Computed values

Within hybrid DFT (HSE06), a C$_2$CaRu$_2$(100) slab (I4/mmm, tetragonal) (5.7-Å-thick slab) (remark: doubtful: it includes the strain energy of another functional's geometry) is found to have a surface energy of 1.48 J/m2. Zr3InB (Pm-3m) was studied in DFT (LDA), where its density of states within about 0.4 eV of the Fermi level equals 0.598 states/eV per atom. CsBeF3 (P212121) was studied in DFT-PBEsol, where its theoretical smallest direct gap equals 6.896 eV. Within r²SCAN+rVV10, a neutral Ta vacancy (next to 12 Co and 4 Ta) in TiTa3Co8 (P-4m2) (24-atom cell) is found to have a density of states within about 0.4 eV of the Fermi level of 1.086 states/eV per atom, a spin polarisation near the Fermi level of -17.01 %, a net spin moment of the cell of 19.41 μB and a largest spin moment on one atom of 1.510 μB. Bi8SeS5 (C2/m) was studied in rev-vdW-DF2, where its mean distance from Se to its 3 nearest neighbours equals 3.049 Å and its mean distance from S to its 3 nearest neighbours equals 2.842 Å. A sheet of Se$_6$TiZr$_2$ (P$\bar{3}$1m, trigonal) (1 layer thick) was studied in rVV10, where its ionization energy equals 5.55 eV. Within DFT-PBEsol, Ge substituting for Ga in AgCd2GaTe4 (I-42m) (1 in 4) is found to have a theoretical gap between filled and empty levels of 0.000 eV. Within r²SCAN-L, a (100) film of LuAu3 (about 7 Å thick, with Ag for the outermost Au) is found to have a density of states within about 0.2 eV of the Fermi level of 0.375 states/eV per atom.